orthorhombic Ag3KO2 in Ima2, temperature: 300 by DFT (r2SCAN) -> four-phonon (4ph) share of scattering among the phonons responsible for heat transport at 300 K from the Peierls–Boltzmann equation in r2SCAN 22 %, cutoff MFP giving half of the total lattice thermal conductivity at 300 K by the BTE with the r2SCAN meta-GGA 5.7 nm
α-aluminum trifluoride in R-3c, temperature: 300 by DFT (r2SCAN) -> four-phonon (4ph) share of scattering among the phonons responsible for heat transport at 300 K from the Peierls–Boltzmann equation in r2SCAN 7 %, cutoff MFP giving half of the total lattice thermal conductivity at 300 K by the BTE with the r2SCAN meta-GGA 12.8 nm